Simulation summary

baddeleyite-type hafnium(IV) oxide, C dopant on an O site, charge -1, spin 1/2, on the O site with 4 Hf at a mean 2.20 Å, about C1 symmetry, nucleus: O with 4 Hf at 2.13 to 2.27 Å, 2.66 Å from the atom with the most spin
functional: r2SCAN on HSE06 geometries
remark: this charge is never the stable one
quadrupole coupling eQVzz/h of ¹⁷O: -0.69 MHz
net spin on the atom (in its Voronoi cell): 0.026 electrons

alpha-quartz SiO2 [P3221], Se on O's site, charge +1, spin 1/2, about C1 symmetry, nucleus: O with 2 Si at 1.62 to 1.63 Å, 3.25 Å from the atom with the most spin
functional: r2SCAN on HSE06 geometries
quadrupole coupling eQVzz/h of ¹⁷O: -5.00 MHz
net spin on the atom (in its Voronoi cell): 0.026 electrons

alpha-Al2O3 [R-3c], As on Al's site, charge -1, spin 1/2, about C3 symmetry, nucleus: O with 4 Al at 1.87 to 1.99 Å, 2.9 Å from the atom with the most spin, mean of 3 alike
functional: r2SCAN on HSE06 geometries
quadrupole coupling eQVzz/h of ¹⁷O: 2.19 MHz
net spin on the atom (in its Voronoi cell): 0.036 electrons